Calculated properties

Compound; Space group; System; Theory; Result
orthorhombic Nb₂VN₃; Immm; at a pressure of 3 GPa; PBEsol; "lattice constant a 3.019 Å; lattice constant b 4.296 Å; lattice constant c 9.075 Å; density 7.867 g/cm³; mean distance to the nearest neighbour 2.109 Å; shortest distance from V to its first shell of neighbours 2.068 Å"
tetragonal RuPtNiAl₃; P4mm; -; PBE; "density 8.965 g/cm³; mean distance to the nearest neighbour 2.565 Å; lattice constant a 3.058 Å; lattice constant c 8.630 Å; mean distance from the Pt site to its 14 nearest neighbours 2.809 Å"
zinc-blende GaBi; F-43m; -; r2SCAN; formation energy -0.02 eV per atom
In2GaAlS6; P-6m2; at 3 GPa; HSE06@PBE; theoretical smallest direct gap 1.304 eV